At the r2SCAN+rVV10 level, a surface Ru atom (bonded to 6 Al and 4 Ru, and to 2 C of the adsorbate; 0.1 Å above the adsorbate-free surface's top heavy atom; one of 2 alike) beside intact adsorbed pyrrole on pristine RuAl (110) facet (areal coverage of 1.00 per square nanometer) shows a minimum bond distance r_min(Ru–Al) of 2.53 Å, a Ru-Al bond length (max) of 2.69 Å, a lower end of the Ru–Ru bond-length range of 2.96 Å, a Ru-Ru bond length (max) of 3.08 Å, a d_min(Ru_surf–C_ads) of 2.17 Å and a Ru-C bond length to adsorbate (max) of 2.21 Å.